We ran SevenNet-0 (machine-learned potential) on a GdNiAl(10-10) slab [P-62m] (d_slab = 11.8 Å) and found that its surface energy γ is 1.14 J/m2. We ran N12 on a Nb_V center in VCr3 [P4/mmm] (1 out of 8) and found that its density of states N(E) averaged over approximately E_F ± 0.4 eV is 0.703 states/eV per atom.